According to r²SCAN+rVV10, P21/m Nb2Se3(10-1) on R3m NiS(11-20) has a work per unit area to separate the interface into two free surfaces of 0.46 J m⁻², a minimum interfacial distance of 2.60 angstrom and an interfacial contact potential of -0.65 eV.
At the r²SCAN+rVV10 level, P63/m Sr3GaN3(0001) on P63mc ZnS(0001)A [4H polytype] shows a work per unit area to separate the interface into two free surfaces of 1.35 J m⁻², a minimum interfacial distance of 2.12 angstrom and an interface dipole barrier of -2.34 eV.
At the r²SCAN+rVV10 level, tetragonal MgSiAs2 (001) grown on tetragonal AlGaAs2 (001) [zincblende (100)], lattice match 3 shows a reversible work per unit area to separate the interface into two free surfaces of 2.37 J m⁻².
At the r²SCAN+rVV10 level, P-43m Cu3NbSe4(100) on Pnnm RuP2(101) shows a work per unit area to separate the interface into two free surfaces of 0.89 J m⁻² and an interface dipole barrier of 0.14 eV.
According to r²SCAN+rVV10, Sn (100) in contact with rock salt-type ZrC (110) has a reversible work per unit area to separate the interface into two free surfaces of 2.15 J m⁻², an interfacial work of adhesion (bounded above by 2γ of the metal) of 1.19 J m⁻² and an equilibrium wetting angle θ_eq of 0 deg.
According to r²SCAN+rVV10, SiO2 (001) [P43212] grown on hexagonal GaN (11-20) has a work per unit area to separate the interface into two free surfaces of 1.97 J m⁻² and an interface dipole barrier of 0.85 eV.
According to r²SCAN+rVV10, Ru (0001) in contact with γ-LiAlO2-type LiAlO2 (100) (remark: this method failed a lab check: a work of adhesion's change between two substrates) has a reversible work per unit area to separate the interface into two free surfaces of 1.14 J m⁻², an interfacial work of adhesion (bounded above by 2γ of the metal) of 1.14 J m⁻² and an equilibrium wetting angle θ_eq of 131 deg.
According to r²SCAN+rVV10, cubic Cu3TaTe4 (110) grown on hexagonal SrP (10-10) has a work per unit area to separate the interface into two free surfaces of 1.17 J m⁻² and an interface dipole barrier of 1.58 eV.
At the r²SCAN+rVV10 level, SiO2 (101) [I-42d] grown on tetragonal ZrSiO4 (110) shows a work per unit area to separate the interface into two free surfaces of 1.32 J m⁻² and an interface dipole barrier of 0.19 eV.
At the r²SCAN+rVV10 level, tetragonal Ni3P (110) grown on monoclinic BiSe2 (100) (remark: this method failed a lab check: work of separation) shows a work per unit area to separate the interface into two free surfaces of 1.56 J m⁻².
At the r²SCAN+rVV10 level, tetragonal Pb2ZrTiO6 (100) [perovskite (110)] grown on tetragonal CuGaSe2 (110) shows a work per unit area to separate the interface into two free surfaces of 0.57 J m⁻².
According to r²SCAN+rVV10, cubic Ni (110) grown on cubic Cu2O (110) (remark: this method failed a lab check: work of separation) has a work per unit area to separate the interface into two free surfaces of 2.69 J m⁻².
According to r²SCAN+rVV10, cubic PtSn2 (111) grown on tetragonal TaP (001) (remark: the work of separation and contact potential missed their lab checks) has a work per unit area to separate the interface into two free surfaces of 1.06 J m⁻² and an interfacial contact potential of -0.12 eV.
At the r²SCAN+rVV10 level, cubic Y3Al5O12 (110) grown on rhombohedral GeTe (11-20) shows a work per unit area to separate the interface into two free surfaces of 0.93 J m⁻² and an interface dipole barrier of -1.11 eV.
According to r²SCAN+rVV10, cubic PbSe (100) grown on tetragonal Y2Ge2O7 (001) has a work per unit area to separate the interface into two free surfaces of 0.65 J m⁻², a minimum interfacial distance of 2.21 angstrom and an interface dipole barrier of -1.02 eV.
According to r²SCAN+rVV10, tetragonal Bi2O2Te (112) grown on orthorhombic Si2N2O (100) has a work per unit area to separate the interface into two free surfaces of 1.18 J m⁻² and an interface dipole barrier of -0.35 eV.